Task: estimate the r²SCAN+rVV10 result for a freestanding (101)-oriented ZrO2 thin film 8 cation layers thick, cut from the ferroelectric orthorhombic Pca2_1 phase (top and bottom surfaces each losing 3 O per 37 Å² cell and gaining 2 F per O lost, polar direction c) (remark: the same calculation in HSE06 missed its lab check; it may have no barrier to the lower form; only metastable; the k-mesh can miss a band edge).
Answer: bulk-referenced IP on the positive side of the polarization 8.85 eV and IP (bulk VBM, P⁻ surface) 9.89 eV